Simulation summary

formula	case	method	remark	result
clean Si(001)-(2×1) surface	reaction PH3(g) → PH2* + H* (dissociative adsorption; PH2 goes to the Si atom and H to the Ge atom) at the two atoms of one dimer (bare Si and bare Ge), 2.36 nm² simulation cell	RPBE//r2SCAN+rVV10	not checked against measurements	adsorption energy before reaction (negative if bound) -0.75 eV; reaction energy (from the separated reactants to the product) -1.24 eV
surface reaction between Al(CH3)3* and RhF6* giving Al(CH3)3F* and RhF5* on rhodium (111)	-	harmonic transition-state theory on r2SCAN+rVV10//rev-vdW-DF2	the same calculation in rev-vdW-DF2 missed its lab check on barriers; the energy of spin polarization is rev-vdW-DF2's; a lower minimum lies just before the saddle; only an estimate, as no saddle converged; the slab's lower magnetic state isn't used; further bonds break past the saddle	log10 of the forward rate constant in s⁻¹ (200 °C, per site at unit coverages) 13.0; log10 of the forward rate constant in s⁻¹ (300 °C, per site at unit coverages) 13.1; log10 of the forward rate constant in s⁻¹ (400 °C, per site at unit coverages) 13.1
cubic yttrium oxide	vacancy-nitrogen pair (V(O)–N(O)), charge state +1	r2SCAN meta-GGA	-	Bader charge of Y (mean over 2 atoms 3.8 Å from the defect's centre) 2.16 e; Bader charge of O (one atom 4.0 Å from the defect's centre) -1.48 e; Bader charge of O (one atom 4.1 Å from the defect's centre) -1.48 e; Bader charge of O (one atom 4.3 Å from the defect's centre) -1.46 e; Bader charge of O (one atom 4.4 Å from the defect's centre) -1.46 e; Bader charge of O (one atom 5.1 Å from the defect's centre) -1.44 e
*CH2CH2CHC → *CHCH2CHC + *H over Ir(211)	-	harmonic transition-state theory on rev-vdW-DF2	this method missed its lab check on barriers	log10 of the forward rate constant in s⁻¹ (200 °C) 10.0; log10 of the forward rate constant in s⁻¹ (300 °C) 10.5; log10 of the forward rate constant in s⁻¹ (400 °C) 10.9; log10 of the backward rate constant in s⁻¹ (300 °C, per site at unit coverages) 6.8